The (10-10) surface of RbKNaSb (No. 164) (14.6 Å thin film) was studied in HISS, where its ionization potential (IP) equals 2.39 eV.
A freestanding sheet of Hf$_{2}$SnS$_{6}$ (No. 162) (number of layers: 2) was studied in LDA, where its ionization potential (IP) equals 6.74 eV.
Within HSE06, the (100) surface of NaBeP (No. 129) (13.1 Å thin film) is found to have an ionization potential (IP) of 4.04 eV.
The (010) surface of Ba$_{2}$N$_{2}$F (No. 15) (8.2 Å thin film) was studied in HSE06 (remark: doubtful: this k-mesh is coarse for a metal), where its ionization potential (IP) equals 1.57 eV.